First-principles data

r2SCAN meta-GGA predicts that a (4 0 -1)-oriented monoclinic Ti7Ga2O6 surface [C2/m] has a γ_surf of 1.30 J/m².